| Formula | System | Method | Remark | Result |
|---|---|---|---|---|
| interstitial H near the interface of SiO2 on Si0.5Ge0.5(001) strained to Si | 8.4 Å into the Si0.5Ge0.5 from interface 1, bonded to 1 Ge + 1 Si at charge +1, bonded to 1 Si at charge -1 | HISS | one site in one model; the same calculation in HSE06 missed its lab check | trap energy ET − EV for the +1/-1 transition, with respect to the Si0.5Ge0.5 valence band 0.47 eV |
| Si vacancy near the interface of pseudomorphic Si0.5Ge0.5 on Si(001) | 3.4 Å into the Si from interface 1, at a site bonded to 4 Si | TASK | one site in one model; one charge is only metastable; the same calculation in HSE06 missed its lab check | trap energy ET − EV for the +2/+1 transition, with respect to the Si0.5Ge0.5 valence band -0.49 eV; trap energy ET − EV for the +1/0 transition, with respect to the Si0.5Ge0.5 valence band -0.38 eV |
| interstitial H near the interface of HfO2/SiO2 on Si0.5Ge0.5(001) strained to Si | 6.7 Å into the Si0.5Ge0.5 from interface 1, the upper (001) face of Si0.5Ge0.5 against SiO2, bonded to 1 Ge + 1 Si at charge +1, bonded to 1 Si at charge -1 | r²SCAN | one site in one model; a metastable level in HSE06; includes a wider rearrangement of the stack; its depth differs with its charge; the same calculation in HSE06 missed its lab check | trap energy ET − EV for the +1/0 transition, with respect to the Si0.5Ge0.5 valence band 0.29 eV |